| crystal | space group | case | method | result |
|---|---|---|---|---|
| trigonal Al6P2AsSb3 | P3m1, No. 156 | - | DFT (r2SCAN) | lattice constant a 4.129 Å; lattice constant c 20.48 Å; volumetric mass density 3.647 g/cm³; ⟨d_NN⟩ 2.488 Å |
| rhombohedral YSc2AlN4 (yttrium scandium aluminum nitride) | R-3m, No. 166 | at 3 GPa | hybrid DFT (HSE06) | lattice constant a 3.165 Å; lattice constant c 30.86 Å; volumetric mass density 4.873 g/cm³; ⟨d_NN⟩ 2.212 Å; shortest Al–X distance (X in the first shell) 2.140 Å; maximum first-shell bond length around aluminum 2.140 Å |
| Ga3AlBAs5 | Imm2 | - | DFT (r2SCAN) | lattice constant a 3.864 Å; b lattice parameter 3.874 Å; lattice constant c 27.90 Å; volumetric mass density 4.943 g/cm³; ⟨d_NN⟩ 2.366 Å |
| orthorhombic Ga2NSb | Pmc21, No. 26 | -2.4% uniaxial strain along [100] | DFT (r2SCAN) | lattice constant a 3.605 Å; b lattice parameter 6.686 Å; lattice constant c 6.157 Å; volumetric mass density 6.158 g/cm³; ⟨d_NN⟩ 2.157 Å; shortest Sb–X distance (X in the first shell) 2.605 Å |
| tetragonal Fr2RhF5 (francium rhodium fluoride) | P4/mmm, No. 123 | - | DFT (r2SCAN) | lattice constant a 6.756 Å; lattice constant c 4.063 Å; volumetric mass density 5.767 g/cm³; ⟨d_NN⟩ 2.282 Å; average distance d_avg from Fr to the 10 nearest atoms 3.205 Å |
| hexagonal TiAs (titanium arsenide) | P-6m2, No. 187 | -3% biaxial strain in the (0001) plane | DFT (r2SCAN) | lattice constant a 3.381 Å; lattice constant c 3.407 Å; volumetric mass density 6.047 g/cm³; ⟨d_NN⟩ 2.591 Å; shortest As–X distance (X in the first shell) 2.591 Å; maximum first-shell bond length around arsenic 2.591 Å |
| tetragonal LuSb2O4Cl | P4/mmm, No. 123 | - | DFT (r2SCAN) | lattice constant a 3.743 Å; lattice constant c 8.742 Å; volumetric mass density 7.021 g/cm³; ⟨d_NN⟩ 2.312 Å |
| tetragonal MgAg2GeO4 | I-4, No. 82 | - | DFT (r2SCAN) | lattice constant a 5.055 Å; lattice constant c 8.597 Å; volumetric mass density 5.695 g/cm³; ⟨d_NN⟩ 1.937 Å |
| rhombohedral ordered Rb0.5K0.5F | R-3m, No. 166 | - | hybrid DFT (HSE06) | lattice constant a 3.909 Å; lattice constant c 19.20 Å; volumetric mass density 3.186 g/cm³; ⟨d_NN⟩ 2.743 Å |
| trigonal GaAl5PAs5 | P3m1, No. 156 | +2.4% biaxial strain in the (0001) plane | DFT (r2SCAN) | lattice constant a 4.075 Å; lattice constant c 19.46 Å; volumetric mass density 3.619 g/cm³; ⟨d_NN⟩ 2.456 Å; shortest P–X distance (X in the first shell) 2.387 Å; maximum first-shell bond length around phosphorus 2.458 Å |
| orthorhombic intermetallic Pd3Sn | Pmmn, No. 59 | - | DFT (r2SCAN) | lattice constant a 4.628 Å; b lattice parameter 5.758 Å; lattice constant c 4.804 Å; volumetric mass density 11.36 g/cm³; ⟨d_NN⟩ 2.787 Å |
| tetragonal intermetallic Sc3Ru2Au | P4/mmm, No. 123 | - | DFT (r2SCAN) | lattice constant a 3.268 Å; lattice constant c 9.666 Å; volumetric mass density 8.592 g/cm³; ⟨d_NN⟩ 2.774 Å; average distance d_avg from Ru to the 8 nearest atoms 2.774 Å |
| rhombohedral BeZn4S3Te2 | R3m, No. 160 | - | hybrid DFT (HSE06) | lattice constant a 3.971 Å; lattice constant c 48.95 Å; volumetric mass density 4.635 g/cm³; ⟨d_NN⟩ 2.394 Å; shortest Zn–X distance (X in the first shell) 2.324 Å; maximum first-shell bond length around zinc 2.609 Å |
| GaB2N2P | I-4m2 | +2.4% biaxial strain in the (001) plane | DFT (PBEsol) | lattice constant a 3.047 Å; lattice constant c 12.73 Å; volumetric mass density 4.226 g/cm³; ⟨d_NN⟩ 1.797 Å; shortest Ga–X distance (X in the first shell) 1.930 Å; maximum first-shell bond length around gallium 1.930 Å |
| monoclinic GaBiTe2 (gallium bismuth telluride) | C2/m, No. 12 | - | DFT (r2SCAN) | lattice constant a 7.715 Å; b lattice parameter 4.453 Å; lattice constant c 7.684 Å; volumetric mass density 7.128 g/cm³; ⟨d_NN⟩ 3.131 Å; average distance d_avg from Te to the 6 nearest atoms 3.145 Å |
| Cu3AsSe3S | R3m | - | DFT (r2SCAN) | lattice constant a 7.777 Å; lattice constant c 9.439 Å; volumetric mass density 5.386 g/cm³; ⟨d_NN⟩ 2.317 Å; shortest Cu–X distance (X in the first shell) 2.252 Å; maximum first-shell bond length around copper 2.392 Å |